PBEsol ΔSCF on HSE06 geometries run on GaN/SiO2 heterostructure formed on the polar surfaces of GaN, Ga atom (bonded to 2 O at 1.81 to 1.85 Å, 1 N at 2.20 Å and 1 Si at 2.48 Å; 1.3 Å from the defect's centre; 1.4 Å into the amorphous SiO2 from the interface at the N face (000-1) of GaN) at an O vacancy (charge 0; 1.7 Å into the amorphous SiO2 from the interface at the N face (000-1) of GaN) in a stack (remark: atoms' shifts narrowly missed their lab check; one small model of the interface; includes this model's interface dipole) finished: core-level Ga 2p binding-energy shift (relative to the mean line inside the GaN without the defect) = -0.21 eV, initial-state part of the Ga 2p shift (relative to the mean line inside the GaN without the defect) = -0.54 eV, final-state (screening) part of the Ga 2p shift (relative to the mean line inside the GaN without the defect) = 0.33 eV